the aqueous conversion of [Ti(C2O4)3]²⁻ (distorted octahedral, singlet, ligand bound by 6 carboxyl O) to [Ti(C2HO4)(C2O4)2(OH)]²⁻ (octahedral, singlet, ligand bound by 5 carboxyl O, protonated at carboxyl O) (balanced by liquid water; ligand, in any protonation state: oxalate) was studied in ωB97M-V/SMD//B3LYP-D4 with no outer waters (remark: not checked against measurements), where its standard Gibbs free energy change at 25 °C equals 23.5 kJ mol⁻¹.
the aqueous cleavage of the Si-Si bond of Si(SiH3)F2-SiH3 (a cluster model of silicon) by HF2⁻ (1 further explicit water, etchant at 1 mol/L, associative path) was studied in ωB97M-V/SMD//B3LYP-D4 (remark: this method missed its lab check; with so few waters the separated reactants lie too high, so the etchant seems too reactive), where its ΔG of the reactant complex vs. separated reactants (25 °C) equals 26.8 kJ mol⁻¹, its Gibbs energy change from the separated reactants to the first intermediate (adduct) at 25 °C equals -4.5 kJ mol⁻¹, its free energy of the Si–Si cleavage transition state TS2 at 25 °C relative to the reactants at infinite separation equals 49.5 kJ mol⁻¹, its Gibbs free energy of the second intermediate (bond cleaved, new group on the central atom) relative to the separated reactants at 25 °C equals 44.2 kJ mol⁻¹ and its G(product complex) − G(separated reactants) at 25 °C equals -150.3 kJ mol⁻¹.
Ni on Ge's site in cristobalite-like GeSe2 [I-42d] was studied in HSE06 (remark: less sure for a partly filled d or f shell; a charge may not be stable; the host's gap may be too narrow; this method missed its lab check), where its ε(+1/0) − E$_v$ equals 0.09 eV and its E$_c$ − ε(+1/0) equals 2.35 eV.
Interstitial B in BN [F-43m] (net spin 0 μB at charge +1 and 1 μB at charge 0, in a metastable form at charge +1) was studied in DD-r2SCAN, where its ΔQ (+1/0) equals 3.49 amu^½ Å and its maximum ionic displacement between the +1 and 0 charge states equals 0.60 angstrom.
Within r2SCAN+rVV10, a C atom (in C9H24N3Zr; bonded to 3 H and C; one of 3 alike) of the adsorbed product of the step N-H* + Zr(NEtMe)4 → N-Zr(NEtMe)3* + HNEtMe on (0001) surface of β-Si$_3$N$_4$ with NH$_2$ and NH coverages of 6.0 and 6.0 nm⁻² (θ = 0.67 nm⁻²) (remark: the product may have lower forms) is found to have a length of the C–H bond of 1.09 angstrom, an interatomic distance between bonded C atoms of 1.53 angstrom and a vertical position with respect to the top non-H surface atom prior to adsorption of 4.3 angstrom.
Beryllium substituting for gallium next to an interstitial lithium atom in zinc-blende GaAs [F$\bar{4}$3m] (minimum-energy configuration at every charge state) was studied in HSE06, where its V$_{rel}$ (q = 0) equals -6.4 Å3, its formation energy sensitivity to equibiaxial tensile strain in the (001) plane for the defect with charge 0, ∂E$_{form}$/∂ε equals 33 meV/%, its strain derivative of the defect formation energy for uniaxial stress along [110] (tensile strain positive), charge state 0, minimum over defect orientations equals 13 meV/% and its strain derivative of the defect formation energy for uniaxial stress along [110] (tensile strain positive), charge state 0, maximum over defect orientations equals 19 meV/%.
the reaction Ru(CH2CHCHCH2)(PhEt)* + O* → Ru(cyclo[C(CH2CH2)CHCHCHCHCH])(CH2CHCHCH2)* + OH* on Ru(10-15) precovered with 5.9 O per nm² (1.69 nm² cell, PhEt: ethylbenzene) was studied in rev-vdW-DF2 (remark: the layer rearranges into a higher form than its reference, and a lower one may exist; the search may have missed a lower arrangement of the layer; further bonds break past the saddle), where its C–H distance in the transition state, breaking bond equals 1.49 angstrom, its H-O separation at the saddle point for the nascent bond equals 1.15 angstrom, its transition-state imaginary-mode wavenumber with immobile slab atoms, sign dropped equals 1154 cm^-1, its q$_{Bader}$(ads) at the TS equals -0.58 e and its E$_{ZPE}$(TS) − E$_{ZPE}$(IS) equals -0.22 eV.
diffusion of the interstitial O along the coincidence interface of Al-terminated θ-CuAl2(001) with N-terminated WC-type TaN(0001) (3:15 lattice match, 15° rotation, strains of 0.1% and -3.7% in TaN) was studied in PBEsol (remark: the same calculation in r2SCAN missed its lab check; an idealized interface), where its migration activation energy E$_a$,m parallel to [010] equals 2.10 eV, its migration activation energy E$_a$,m parallel to [$\bar{1}$00] equals 2.10 eV, its lowest activation energy for migration along the boundary minus that in the bulk equals 0.92 eV and its migration barrier in the easiest direction minus the bulk's, plus the segregation energy equals 0.09 eV.
The band of the O-H stretch of weakly hydrogen-bonded OH bonded to Si (the lower in wavenumber of 2 such; 4 modes per cell) at the reacting site before the step O-H* + RuCpEt(CO)2 → O-Ru(C5H5)(CO)2* + C2H6 on α-cristobalite SiO2(101) with 4.9 single silanols per nm² (1.6 nm² cell) was studied in PBEsol (remark: not checked against measurements; rough, from few k-points), where its in-plane IR intensity per cell (x + y) equals 2100 km/mol.
Within LAK on r2SCAN geometries, a Zn atom (bonded to 5 O; to 4 O without the defect; 3.92 Å from the defect) at an O vacancy (charge 0; the missing O was bonded to 4 Zn; nearest metals Zn at 1.6 Å, Zn at 1.8 Å, Zn at 1.8 Å, Zn at 2.2 Å and Zn at 2.7 Å) in indium zinc oxide (amorphous, 1 In per 5 Zn) (remark: such values missed their lab check; a learned potential made the glass; it may ionize in a larger cell) is found to have a ⁶⁷Zn NMR quadrupolar coupling parameter C_Q of 27.1 MHz.
Within PBEsol, the band of the O-H stretch of OH bonded to Hf (one mode per cell) at the reacting site before the step O-H* + AlEt3 → O-AlEt2* + C2H6 on OH-covered monoclinic HfO$_2$($\bar{1}$11) (2.3 terminal OH nm⁻², 2.3 bridging OH nm⁻²) (1.3 nm² surface cell) (remark: not checked against measurements) is found to have a per-cell infrared absorption intensity for light polarized normal to the surface of 10 km/mol.
Within r2SCAN, an interstitial molybdenum atom in rutile GeO$_2$ [P4$_2$/mnm] (ground-state configuration along the migration path) (remark: a rival form or path lies close; the supercell may bias an open shell's anisotropy; not checked against measurements) is found to have a lowest principal value of the force dipole tensor at defect charge q = +2, Fermi level at the top of the valence band (positive when it dilates the crystal) of 42.7 eV, a second-largest principal value of the elastic dipole tensor P$_{ij}$ at q = +2 with the Fermi level at the valence band edge (positive sign for expansion) of 48.3 eV and a largest elastic dipole eigenvalue at charge +2, Fermi energy at the valence-band maximum (positive if the lattice expands) of 53.6 eV.
Within PBE0-D3(BJ)/SMD//B3LYP-D4 with no outer waters and a literature proton hydration energy, the formation of [Sc(C$_6$H$_4$O$_2$)(H$_2$O)$_4$]⁺(aq) from [Sc(C$_6$H$_5$O$_2$)(H$_2$O)$_6$]²⁺(aq) with release of H⁺ and 2 H$_2$O into solution (ligand, in any protonation state: catecholate) (remark: the same calculation in ωB97M-V/SMD missed its lab check; the method's mean absolute error on like measurements is 4.1 log units) is found to have a negative base-10 logarithm of the acid dissociation constant at 25 °C of -2.6.
Within PBEsol, zinc blende GaN co-doped with 4.17% Mg and 2.08% Ta on the cation sites (unstressed, disorder represented by a single Ga$_{45}$Mg$_2$TaN$_{48}$ quasirandom cell) (remark: not checked against measurements) is found to have an energy relative to the wurtzite phase of 22.7 meV per formula unit.
Within r2SCAN ΔSCF on r2SCAN+rVV10 geometries, an I atom (bonded to H, and to Ni of the surface) of intact adsorbed HI on pristine NiSi(010) in the Pnma setting with b as the smallest lattice parameter (θ = 0.89 nm⁻²) (remark: its lab check passed, but had no case like this; the thin slab distorts; the surface is metastable, as it has a lower form; at best metastable, as a reacted form is lower) is found to have a BE(I 3d5/2) relative to the Fermi edge with single-line experimental calibration of 620.90 eV.
Within r2SCAN, Br at the coincidence boundary between Cu (111) and Ru (0001) (1 solute per 0.72 nm², 13:12 surface unit cell match, twist angle 16.1°, Ru strain -2.7% and -2.7%) (remark: this method missed its lab check; an idealized interface, with no sites tried inside the Ru; the conductor would break within itself first) is found to have a ΔW$_{sep}$ per solute atom (Rice-Wang), solute on the Cu fracture surface, negative for embrittlement of -3.80 eV and a change in the Griffith work of interfacial separation due to the solute (solute on the Cu fracture surface) of -0.85 J/m².